DFT results

titanium monosilicide in Pnma, #62, unsupported nanowire of diameter 0.85 nm with its axis along [010], made, Ti$_{7}$Si$_{7}$ per period, 14 atoms in total; DFT-r2SCAN (remark: this method missed its lab check on elements' work functions; magnetic here, unlike the bulk, perhaps spuriously); workfunction ϕ 3.81 eV
bare Cu(111), inhibitor layer of 1-hexene (bound by BuCHCH2 → C6H11* + ½ H2), 1.48 nm² cell, 0.7 molecules per nm²; r²SCAN+rVV10; electronic work function (eWF) 4.34 eV